Computed values

We ran transition-state theory on rev-vdW-DF2//r²SCAN+rVV10 (no better than guessing on published processes) on the initial uptake of bis(ethylbenzene)molybdenum after the inhibitor acetic acid (100 Pa; a full layer wherever it stays) on bare W(110) versus amorphous Si3N4 with 4.3 NH2 and 4.3 NH per nm² (precursor at 10 Pa) (remark: this method missed its lab check on sticking probabilities; first steps on ideal surfaces, not a film's selectivity; one patch of a glass that a learned potential made; the slab has a lower form; this approach missed its lab check on selectivity; uptake on Si3N4 is rough; uptake on W(110) is rough) and found that its log10 of the uptake rate on W(110) over that on Si3N4 (150 °C) is 5.2, its log10 of the uptake rate on W(110) over that on Si3N4 (250 °C) is 4.2 and its log10 of the uptake rate on W(110) over that on Si3N4 (350 °C) is 3.6.
When a Pca2_1 ZrO2 (101) slab in vacuum (8 cation layers) (bulk polarization along c, 1×2 supercell, OH⁻ on the positive termination and H⁺ on the negative one, each at a coverage of 1 per 74 Å² cell) is calculated with LDA on r²SCAN+rVV10 geometries (remark: not checked against measurements; sensitive to the arrangement of H), the vacuum level at the polarization's positive face minus that at its negative face is -0.79 eV.
We ran r²SCAN on W substituting for Sc at the Σ5 (310)[001] symmetric tilt grain boundary in L12 Al3Sc (substituting on the most compressed Sc site, one solute atom per 1.06 nm²) (remark: not checked against measurements) and found that its segregation energy from a substitutional site in bulk Al3Sc (negative if bound) is -0.21 eV.
When the gas-phase dissociative ionization e⁻ + Hmmp → CH3OCH2C(CH3)OH + CH3⁺ + 2 e⁻ (parent molecule: 1-methoxy-2-methyl-2-propanol) is calculated with CCSD(T)//ωB97X-D3(BJ), the thermochemical threshold energy at 0 K is 13.47 eV.